Within r²SCAN+rVV10, a gain peak (mostly the C-H stretch of CH bonded to two C and Hf) in the infrared difference spectrum (after less before, reacting groups only, field normal to the surface, 20 cm-1 line width) of the step O-H* + Hf(MeCp)2Me(OMe) → O-Hf(MeCp)Me(OMe)* + MeCpH on SiO2(101) (α-cristobalite, 4.9 single silanols/nm²) (1.6 nm² supercell) (remark: not checked against measurements; the product may have lower forms) is found to have a height-matched single-line IR intensity gained per simulation cell of 1.9 km/mol.